First-principles data

compound, space group, functional, ΔE_f [eV atom⁻¹]
NbNiMg30O32, P4/mmm, r2SCAN+U, -2.92
TlAgReCl6, P-31c, r2SCAN+rVV10, -0.93